rev-vdW-DF2//r2SCAN+rVV10 run on LaF3(0001) surface, ligand transfer F* + AlCl(CH3)2 → Cl* + AlF(CH3)2, which hands Cl to a top La atom (originally bonded to 9 F; already with 2 Cl in place of as many F), cell area 1.33 nm² (remark: not checked against measurements) finished: lowest bound-state energy found, referenced to the separated reactants = -2.12 eV, reaction energy from the strongest-bound state located to the separated products = 1.81 eV
HSE06-D3(BJ)//r2SCAN+rVV10 run on LiF(100) surface, ligand transfer F* + BCl3 → Cl* + BFCl2, which hands Cl to a top Li atom (originally bonded to 5 F), cell area 1.18 nm² (remark: not checked against measurements) finished: lowest bound-state energy found, referenced to the separated reactants = -1.44 eV, reaction energy from the strongest-bound state located to the separated products = 0.99 eV